Simulation summary

α-cristobalite SiO2(101) with 4.9 single silanols per nm², surface O atom (bonded to Si, and to Ir of the adsorbate; accepting an H bond from O; 0.5 Å below the adsorbate-free surface's top heavy atom) beside the adsorbed product of the step O-H* + Ir(EtCp)(cod) → O-Ir(cod)* + EtCpH (cod = 1,5-cyclooctadiene), coverage 0.61 per nm² / r2SCAN ΔSCF on r2SCAN+rVV10 geometries (remark: its lab check passed, but had no case like this; the product may have lower forms) / O 1s core ionization energy (relative to the vacuum level of the surface with no adsorbate, calibrated using one experimental peak): 535.88 eV / O 1s BE shift from the substrate signal: -2.09 eV / O 1s XPS shift due to initial-state effects, measured from the substrate's own peak: -1.19 eV / O 1s core-level shift from the substrate line (final-state part only): -0.90 eV
amorphous Al2O3 surface with OH at an areal density of 7.2 nm⁻², surface O atom (bonded to H and 2 Al; accepting an H bond from O, donating an H bond to Cl; 2.5 Å below the adsorbate-free surface's top heavy atom) beside intact adsorbed TaCl5, coverage 0.90 per nm² / HSE06 ΔSCF on r2SCAN+rVV10 geometries (remark: its lab check passed, but had no case like this; one small patch, and a learned potential made the glass; the surface is metastable, as it has a lower form; a bond of the surface opens) / O 1s core ionization energy (relative to the vacuum level of the surface with no adsorbate, calibrated using one experimental peak): 537.98 eV / O 1s BE shift from the substrate signal: 1.99 eV